crystal; case; functional; remark; relative energy with respect to the ferroelectric Pca2_1 film [meV per formula unit]
P42/nmc tetragonal HfO2, Al on 6.25% of cation sites, compensating O vacancies on 1.56% of O sites; 0% biaxial strain relative to the polar phase's (111) plane, lowest-energy orientation for this phase, one Hf30Al2O63 SQS cell; PBEsol; "the same calculation in r2SCAN+rVV10 missed its lab check; the tetragonal cell is distorted, and is tetragonal only on average"; 21.9